Simulation summary

compound	case	functional	remark	result
surface obtained by adsorbing 14.4 HF per nm² on bare a-Al2O3	cell area 1.11 nm²	r²SCAN+rVV10	a rebuilt layer, which a real surface needn't reach; from a provisional projection; one patch of a glass that a learned potential made; the slab may be too thin	initial mean ICOHP of intact O–Al backbonds, surface O later bonded to 1 added H -6.37 eV; ⟨ICOHP⟩ of intact O–Al backbonds, after modification, surface O with 1 added H -5.31 eV
AlN(10-10), with one F on each top Al and one H on each top N, after adsorbing 4.3 HF per nm²	cell area 0.93 nm²	r²SCAN+rVV10	a rebuilt layer, which a real surface needn't reach; from a provisional projection	initial mean ICOHP of intact N–Al backbonds, surface N later bonded to 1 added H -5.67 eV; ⟨ICOHP⟩ of intact N–Al backbonds, after modification, surface N with 1 added H -5.59 eV
H-covered Al(111) at a coverage of 14.5 H atoms/nm², starting from the clean surface	cell area 0.83 nm²	r²SCAN+rVV10	a rebuilt layer, which a real surface needn't reach; from a provisional projection	average ICOHP per intact Al–Al back bond before the surface is modified, for a lifted surface Al that goes on to bind 4 added H -2.21 eV; ICOHP_avg of the unbroken back bonds to Al following modification (raised surface Al bearing 4 added H) -0.70 eV
initially bare NiAl(110), after adsorbing 4.3 Cl per nm²	0.92 nm² cell	r²SCAN+rVV10	from a provisional projection	initial mean ICOHP of intact Ni–Al backbonds, surface Ni later bonded to 1 added Cl -1.56 eV; ⟨ICOHP⟩ of intact Ni–Al backbonds, after modification, surface Ni with 1 added Cl -1.43 eV